| crystal | space group | theory | formation energy per atom [eV/atom] |
|---|---|---|---|
| Ca₂ReTcO₆ | P2₁ | r2SCAN meta-GGA | -2.34 |